First-principles data

Compound  System  Method  Remark  Highest harmonic vibrational frequency of the defect atoms (host fixed) [1/cm]  Bader charge on that F atom [e]
F on O's site in amorphous In-Zn oxide (In:Zn = 2:1)  charge +1, as a fluoride ion, with F bonded to Zn at 2.10 Å, In at 2.14 Å, In at 2.18 Å  r2SCAN  a learned potential made the glass  416  -0.80